Simulation summary

AuK2Br7 (I4/mmm); HSE06 hybrid DFT; calculated band gap 1.75 eV
C13H13NO2S (P-1); r²SCAN+rVV10; quadrupole coupling size (S) 30.5 MHz; highest NQR line (S) 17.4 MHz
CsZn2(BO3)Cl2 (R32); r2SCAN meta-GGA; electron density of states mass 0.49 m_e; effective density of conduction states at 300 K 8.7e+18 per cm³; distance to the next conduction band 2.19 eV; hole mass 2.2 m_e; hole density of states mass 5.5 m_e; effective density of valence states at 300 K 3.2e+20 per cm³
V2AgS4 (C2/m); r2SCAN meta-GGA; nearest neighbours (V–S) 2.34 Å; nearest neighbours (Ag–S) 2.70 Å
Al4PdSc (Cmcm); r2SCAN meta-GGA; states at the Fermi level 0.28 per eV per atom
Bi2O3 (P21/c); r2SCAN meta-GGA; mean electron effective mass 1.30 m_e
Zn2Ni2La3 (C2/m); r2SCAN meta-GGA; electrons per atom (filled shells, La 5d) 2.5; band centre from the Fermi level (filled shells, La 5d) -1.84 eV; electrons per atom (filled shells, La 4f) 0.2; band centre from the Fermi level (filled shells, La 4f) -1.45 eV; electrons per atom (filled shells, Ni 3d) 8.9; band centre from the Fermi level (filled shells, Ni 3d) -1.92 eV
HfCo2Si2 (I4/mmm); r2SCAN meta-GGA; quadrupole coupling size (Co) 5.92 MHz; highest NQR line (Co) 1.27 MHz; field gradient Vzz (Si) 0.91 ×10²¹ V/m²; field gradient's asymmetry (Si) 0.00
SrCaGa2Sn2 (P63/mmc); r2SCAN meta-GGA; wavelength (dip in reflectance) 490 nm; reflectance (dip in reflectance) 49 %
ZrZnLa2O6 (R-3); r2SCAN meta-GGA; electrons per atom (filled shells, La 5d) 1.2; band centre from the valence band top (filled shells, La 5d) -2.63 eV; electrons per atom (filled shells, La 4f) 0.2; band centre from the valence band top (filled shells, La 4f) -1.78 eV; electrons per atom (filled shells, Zn 3d) 9.9; band centre from the valence band top (filled shells, Zn 3d) -4.08 eV
NH4VO(PO4)·H2O (P21); r²SCAN+U+rVV10; electron mass (along b) 18 m_e; electron mass (at 3° from a) 28 m_e
BaScNpO6 (P-31c); r2SCAN meta-GGA; hole mass (in the ab plane) 4.3 m_e; hole mass (along c) 3.2 m_e
Al2SrO4 (P6122); r2SCAN meta-GGA; gap slope with pressure 46.5 meV/GPa; calculated gap slope with log volume -4.46 eV; calculated least direct gap slope with log volume -4.46 eV; hydrostatic bulk modulus 95.8 GPa
SmNd2Cs3S6 (C2/m); r²SCAN+rVV10; electron mass (along a) 0.46 m_e; electron mass (along b) 0.46 m_e; electron mass (normal to the ab plane) 0.60 m_e
VNbMnO6 (Cm); r²SCAN+U; bulk modulus 108 GPa
Ag2USe3 (P21/m); r²SCAN+rVV10; nearest neighbours (Ag–Se) 2.63 Å; nearest neighbours (U–Se) 2.79 Å
C10H3Cl6NO (P21); r²SCAN+rVV10 shifted to the HSE06 gap; refractive index at 589 nm (at 20° from c) 1.70; refractive index at 589 nm (along b) 1.81; refractive index at 589 nm (at 29° from a) 1.99
Zr2TiNi2Pd2As4 (Pm); r2SCAN meta-GGA; shear modulus 61.0 GPa; Young's modulus 160 GPa; Poisson ratio 0.31; density 7.78 g/cm³; hydrostatic bulk modulus 140 GPa; universal anisotropy index 0.21
HgLa5Te4 (I4/m); r²SCAN+rVV10; interband ε2 (3 eV) 4.8; interband ε2 (5 eV) 7.5
AuHgTl2Cl6 (C2/m); r²SCAN+rVV10; field gradient Vzz (Tl) -3.07 ×10²¹ V/m²; field gradient's asymmetry (Tl) 0.57
Ir2LaSrGe4 (Amm2); r2SCAN meta-GGA; formation energy -0.77 eV/atom
MgNi5Ga4 (P4/mmm); r2SCAN meta-GGA; interband ε2 (3 eV) 7.2; interband ε2 (5 eV) 9.1
Lu2Ba3O5F2 (I4/mmm); r2SCAN meta-GGA; field gradient Vzz (Lu) 23.1 ×10²¹ V/m²; field gradient's asymmetry (Lu) 0.00; quadrupole coupling size (Lu) 1952 MHz; highest NQR line (Lu) 418 MHz; field gradient Vzz (F) 0.35 ×10²¹ V/m²; field gradient's asymmetry (F) 0.00
ScZr2 (Cmcm); r2SCAN meta-GGA; interband ε2 (3 eV) 14; interband ε2 (5 eV) 7.4
Ga3Ir4MgLa2 (P-4m2); r2SCAN meta-GGA; plasma frequency 3.38 eV; rms Fermi velocity 4.49 ×10⁵ m/s; resistivity times mean free path 20.1 ×10⁻¹⁶ Ω m²; lowest plasma frequency 3.24 eV; highest plasma frequency 3.45 eV; resistivity times mean free path along best axis 18.7 ×10⁻¹⁶ Ω m²
Sn2ScKBr8 (P2/m); r²SCAN+rVV10; calculated least direct gap with spin-orbit coupling 2.31 eV
Sn2La5Ge2 (Cmce); r2SCAN meta-GGA; states at the Fermi level 0.34 per eV per atom
SnCu2LaSb (P4/nmm); r2SCAN meta-GGA; mean Bader charge (La) 1.54 e; mean Bader charge (Cu) -0.25 e; mean Bader charge (Sn) -0.27 e; mean Bader charge (Sb) -0.77 e
Ca4O3(OH)2 (P-3m1); r²SCAN+rVV10; distance to the next valence band 0.00 eV
NiFe3Y2 (R-3m); r2SCAN meta-GGA; site moments (Y) -0.43 μB; site moments (Fe) 2.67 μB; site moments (Ni) 0.59 μB
ZnCu2La2 (Cmmm); r2SCAN meta-GGA; width of hyperbolic range 0.00 eV; mean interband ε2 from 800 to 2500 nm 45
WCsH2F8 (P-1); r²SCAN+U; formation energy -2.50 eV/atom